Calculated properties

Q: What does PBEsol on HSE06 geometries give for the N(B)-Va(B) complex in h-BN (P6₃/mmc, hexagonal) (at the measured lattice, charge +1, spin 1, about C2v symmetry, nucleus: N with 1 N at 1.39 Å and 2 B at 1.47 to 1.48 Å, 1.39 Å from the atom with the most spin, mean of 2 alike)?
A: The a_iso(¹⁴N) is -1.31 MHz, the axial part b of the ¹⁴N hyperfine interaction (A∥ = a_iso + 2b) is 2.64 MHz, the CQ(¹⁴N) is 3.52 MHz and the spin density integrated over the atom's Voronoi cell is 0.100 electrons.

Q: What does DD-PBE0 on HSE06 geometries give for the Mg(Al)-Va(Al) complex in wurtzite AlN (P6₃mc, hexagonal) (charge 0, spin 1, about Cs symmetry, nucleus: N with 3 Al at 1.88 to 1.90 Å, 3.56 Å from the atom with the most spin, mean of 2 alike) (remark: the ground state is unsure; may be spin-contaminated)?
A: The a_iso(¹⁴N) is 12.6 MHz, the axial part b of the ¹⁴N hyperfine interaction (A∥ = a_iso + 2b) is 18.8 MHz, the CQ(¹⁴N) is 5.82 MHz and the spin density integrated over the atom's Voronoi cell is 0.846 electrons.

Q: What does PBEsol on HSE06 geometries give for the Cd(Ga)-Mg(Ga) complex in wurtzite GaN (charge 0, spin 1, about Cs symmetry, nucleus: N with 2 Ga at 1.92 Å, 1 Mg at 2.06 Å and 1 Cd at 2.21 Å, with the most spin)?
A: The a_iso(¹⁴N) is 5.30 MHz, the axial part b of the ¹⁴N hyperfine interaction (A∥ = a_iso + 2b) is 7.03 MHz, the CQ(¹⁴N) is 2.15 MHz and the spin density integrated over the atom's Voronoi cell is 0.421 electrons.

Task: estimate the DFT-HSE06 result for Al on Si's site next to F on O's site in Si2N2O (Cmc21) (charge -1, spin 1/2, about C1 symmetry, nucleus: N with 3 Si at 1.71 to 1.78 Å, 1.78 Å from the atom with the most spin) (remark: this charge is never the stable one).
Answer: a_iso(¹⁴N) 51.7 MHz, axial part b of the ¹⁴N hyperfine interaction (A∥ = a_iso + 2b) 4.59 MHz, CQ(¹⁴N) -2.19 MHz, asymmetry of the EFG tensor 0.12, spin density integrated over the atom's Voronoi cell 0.104 electrons and s-orbital spin population in the atom's PAW sphere 0.017 electrons

Q: What does DFT-HSE06 give for N on O's site next to Ti on Hf's site in monoclinic HfO2 (P21/c) (charge 0, spin 1/2, on the O site with 3 Hf at a mean 2.08 Å, about C1 symmetry, nucleus: N with 1 Ti at 1.95 Å and 2 Hf at 2.16 to 2.22 Å, part of the defect and with the most spin) (remark: this charge is never the stable one)?
A: The a_iso(¹⁴N) is 19.1 MHz, the axial part b of the ¹⁴N hyperfine interaction (A∥ = a_iso + 2b) is 36.3 MHz, the CQ(¹⁴N) is 6.05 MHz, the asymmetry of the EFG tensor is 0.19, the spin density integrated over the atom's Voronoi cell is 0.851 electrons and the s-orbital spin population in the atom's PAW sphere is 0.017 electrons.

Q: What does DFT-HSE06 give for Mg on Si's site next to P on Si's site in β-Si3N4 (P63/m) (charge +1, spin 1, about C1 symmetry, nucleus: N with 2 Si at 1.72 to 1.74 Å and 1 Mg at 1.98 Å, 3.17 Å from the atom with the most spin)?
A: The a_iso(¹⁴N) is 10.2 MHz, the axial part b of the ¹⁴N hyperfine interaction (A∥ = a_iso + 2b) is 16.8 MHz, the CQ(¹⁴N) is 4.78 MHz, the asymmetry of the EFG tensor is 0.64, the spin density integrated over the atom's Voronoi cell is 0.709 electrons and the s-orbital spin population in the atom's PAW sphere is 0.016 electrons.

Task: estimate the DD-PBE0 on HSE06 geometries result for the Hf(Si)-N(O) complex in α-quartz O₂Si (charge +2, spin 1/2, about C1 symmetry, nucleus: N with 1 O at 1.32 Å, 1 Si at 1.80 Å and 1 Hf at 2.15 Å, part of the defect and with the most spin).
Answer: a_iso(¹⁴N) 37.3 MHz, axial part b of the ¹⁴N hyperfine interaction (A∥ = a_iso + 2b) 33.4 MHz, CQ(¹⁴N) -5.64 MHz and spin density integrated over the atom's Voronoi cell 0.645 electrons

Q: What does r2SCAN on HSE06 geometries give for the Ge(Al)-N(O) complex in sapphire (Al₂O₃) (charge +1, spin 1/2, about C1 symmetry, nucleus: N with 1 Ge at 1.85 Å and 3 Al at 1.92 to 2.10 Å, part of the defect and with the most spin) (remark: in a test radical the isotropic part was over 25% off the all-electron value)?
A: The a_iso(¹⁴N) is 47.0 MHz and the axial part b of the ¹⁴N hyperfine interaction (A∥ = a_iso + 2b) is 38.4 MHz.